DFT results

Zr₆CN₅ (Cmmm) by MACE-MPA-0 (machine-learned potential) → bulk modulus K 246 GPa
ordered Hf₀.₅Zr₀.₅Se₂ (P2/m) by PBE+D3(BJ) → bulk modulus K 37 GPa
FeCoPd₂ (Pmmm) by EAM (force field) → bulk modulus K 186 GPa
GaAl₅PSb₄As (Pm) by PET-OMat-S (machine-learned potential) → bulk modulus K 55 GPa
Cd₄Zn₂SeSTe₄ (C2) by PET-OMAD-S (machine-learned potential) → bulk modulus K 47 GPa
SiGe3As4O2 (P1) by MACE-MPA-0 (machine-learned potential) → bulk modulus K 28 GPa
Hf₃WO₈ (Cmmm) by MACE-MPA-0 (machine-learned potential) → bulk modulus K 198 GPa
SiGeN₂O (P2₁) by DFT (PBEsol) → bulk modulus K 95 GPa
MgSnAs₂ (R3m) by RPBE → bulk modulus K 39 GPa
Ga₂AlBP₄ (Pm) by PET-MAD-S 1.6 (machine-learned potential) → bulk modulus K 93 GPa
FePtGeSi (P2₁) by MACE-MPA-0 (machine-learned potential) → bulk modulus K 112 GPa
WPtNi (Imm2) by PET-OMat-S (machine-learned potential) → bulk modulus K 269 GPa
ScNbSi₄ (F222) by PET-OMat-S (machine-learned potential) → bulk modulus K 129 GPa
InN (F-43m) by SevenNet-l3i5+D3(BJ) (machine-learned potential) → bulk modulus K 129 GPa [experiment: InN (wurtzite, P63mc): bulk modulus = 125 GPa (X-ray diffraction)]
FePtNi (Imm2) by EAM (force field) → bulk modulus K 193 GPa
Hf₂ZrPtS₈ (P1̄) by r2SCAN+D3(BJ) → bulk modulus K 37 GPa